Crystal  Symmetry  System  Functional  Remark  Result
rhombohedral Be1 S3 Te2 Zn4  #160  Ag<sub>Zn</sub> defect (site 3 of 4), 6.25% Ag substitution  HSE06  doubtful: a missing or small moment may come from starting with too little spin, or none  total spin moment per cell 0.000 μ_B; largest local spin magnetic moment μ<sub>spin</sub> 0.000 μ_B
Pt3NiO8  R-3m  sheet, 2 layers  rVV10  -  cleaving energy 0.50 J m⁻²
monoclinic Cd2 Mg1 Te6 Zn3  #6  -  optB88-vdW  -  calculated largest gap near E<sub>F</sub> 0.849 eV; calculated occupied-unoccupied gap 0.849 eV
La3CBi  Pm-3m  -  SOGGA  -  volume 27.0 Å³ per atom
NaAlI4  I-4  (100) surface, 14.3 Å film  r2SCAN  -  electron affinity χ 2.38 eV
tetragonal In1 La1 Mg2 Si1  #107  Pb<sub>Mg</sub> defect, 1/10 substitution  r2SCAN  -  N(E) within ~0.4 eV of E<sub>F</sub> 0.460 states/eV per atom
monoclinic Mo4 S10 W1  #8  -  r2SCAN  doubtful: it includes the strain energy of another functional's geometry  enthalpy of formation -0.98 eV atom⁻¹
monoclinic Hg1 Se2 Te1  #12  atomically thin sheet, number of layers: 3  LDA  -  electron affinity χ 4.59 eV
orthorhombic Be1 Hg2 Te3  #36  (100) slab, film 6.5 angstroms in thickness  r2SCAN  -  ionization potential 5.40 eV
monoclinic Si8 Ti3 V1  #5  Al<sub>Si</sub> defect (site 5 of 6), 1/24 substitution  rev-vdW-DF2  doubtful: it includes the strain energy of another functional's geometry  energy of substitution -0.06 eV
K3GaH6  Fm-3m  -  HSE06  -  lattice parameter a 8.546 angstrom; density 2.055 g/cc; mean nearest-neighbor separation 2.104 angstrom; average distance between K and its 6 nearest neighbours 2.859 angstrom
tetragonal Co2 Ga1 Ir2 Mn2 Si1  #115  Cu<sub>Ga</sub> defect, 1/4 substitution  r2SCAN  -  N(E) within ~0.4 eV of E<sub>F</sub> 0.467 states/eV per atom; electron spin polarization in an energy window around E<sub>F</sub> 30.07 %; total spin moment per cell 35.87 μ_B; largest local spin magnetic moment μ<sub>spin</sub> 3.520 μ_B
GdCuO2  -  (11-20) film, about 7 Å thick (on the ordered crystal's own axes)  r2SCAN  -  calculated band gap 2.22 eV
hexagonal Ag1 Ge1 Sc1  #187  (11-20) slab, film 4.3 angstroms in thickness  optPBE-vdW  -  N(E) within ~0.2 eV of E<sub>F</sub> 0.711 states/eV per atom
orthorhombic Ca2 Cs3 H8 Rb1  #38  -  MACE-MPA-0+D3(BJ) (machine-learned potential)  -  enthalpy of formation -0.47 eV atom⁻¹
cubic Ge1 Ir1 V6  #200  neutral vanadium-on-germanium antisite, relative to the pure elements, supercell of 32 atoms  rev-vdW-DF2  doubtful: it includes the strain energy of another functional's geometry  defect formation energy 0.66 eV
tetragonal Fe2 Hf1 Mg4 Rh8 Zr1  #139  -  PBEsol  -  N(E) within ~0.4 eV of E<sub>F</sub> 0.376 states/eV per atom; electron spin polarization in an energy window around E<sub>F</sub> -7.03 %; largest local spin magnetic moment μ<sub>spin</sub> 3.150 μ_B; enthalpy of mixing ΔH<sub>mix</sub> from the P4/mmm end members Mg<sub>2</sub>ZrFeRh<sub>4</sub> and Mg<sub>2</sub>HfFeRh<sub>4</sub> 0.185 meV/atom
Cd3SSe2  Cc  -  r2SCAN+D3(BJ)-ATM+SOC  -  calculated minimum direct energy gap 1.124 eV
orthorhombic Ag3 Au4 Bi1  #51  neutral Au<sub>Ag</sub> defect (site 3 of 3), calculated in a cell of 32 atoms  PBEsol  doubtful  N(E) within ~0.4 eV of E<sub>F</sub> 0.279 states/eV per atom
triclinic Al4 As1 Ga4 P7  #1  neutral H<sub>i</sub> defect, relative to the pure elements, supercell of 32 atoms  r2SCAN+rVV10  doubtful: it includes the strain energy of another functional's geometry  defect formation energy 1.98 eV
monoclinic Au1 Ni1 Sn3  #14  (100) slab, film 13.1 angstroms in thickness  HSE06  -  calculated band gap 0.00 eV
L10 VIr  P4/mmm  -  PBEsol  -  calculated band gap 0.00 eV
monoclinic C1 Ge5 Sn2  #6  -  PET-OMat-S (machine-learned potential)  -  bulk modulus B<sub>0</sub> 59 GPa
cubic Ge6 Ir7 Y4  #229  -  PET-OMat-S (machine-learned potential)  -  Voigt–Reuss–Hill shear modulus 88.11 GPa; VRH Young's modulus 221.5 GPa; elastic stiffness c11 251.3 GPa; elastic stiffness c12 102.2 GPa; elastic stiffness c44 98.51 GPa; Poisson's ratio ν<sub>H</sub> in the Hill approximation 0.257
trigonal Al5 As2 In1 Sb4  #156  Si<sub>Sb</sub> defect (site 3 of 4), 1/12 substitution  HSE06  -  calculated largest gap near E<sub>F</sub> 0.755 eV; calculated occupied-unoccupied gap 0.000 eV
monoclinic Al2 Cs2 P2 S1  #12  (010) slab, film 9.9 angstroms in thickness  TM  -  electron affinity χ 1.91 eV
orthorhombic Cu1 Ge1 Zr1  #62  (001) slab, film 14.6 angstroms in thickness  LDA  -  calculated band gap 0.00 eV
NbFeS5  P21/m  sheet, 1 layer  r2SCAN+rVV10  -  enthalpy of formation -0.74 eV atom⁻¹
InAl2As3  Cc  B substituting for Al (site 1 of 2), 1 in 12  PBEsol  -  energy of substitution 1.90 eV
trigonal Ag1 Mn1 Na1 Te2  #156  As<sub>Te</sub> defect (next to 1 Ag and 3 Mn), 1/12 substitution  r2SCAN  not the ground state  lattice parameter a 4.522 angstrom; c-axis lattice parameter 7.686 angstrom; mean dopant–neighbour distance over the 4 closest atoms 2.615 angstrom; relative change in volume per atom -2.037 %
orthorhombic Sn1 V5  #65  (100) slab, film 6.5 angstroms in thickness  r2SCAN  -  work function φ 4.84 eV
monoclinic Hf1 Se10 Sn4  #12  Sb<sub>Se</sub> defect (site 4 of 5), 1/20 substitution  HSE06+D3(BJ)  -  energy of substitution 1.85 eV